DFT results

Task: estimate the r²SCAN result for orthorhombic Sc4AlInN6 [#65] (remark: doubtful: the cell and its end members may not have kept one structure).
Answer: formation energy referenced to the I4/mmm phases of Sc2InN3 and Sc2AlN3 21.80 meV atom⁻¹